DFT results

O adatom on a bare Ru(101̄0) slab, surface concentration 1.09E14 cm-2 by rev-vdW-DF2 -> shortest O(adsorbate)-Ru(surface) bond length 2.02 Å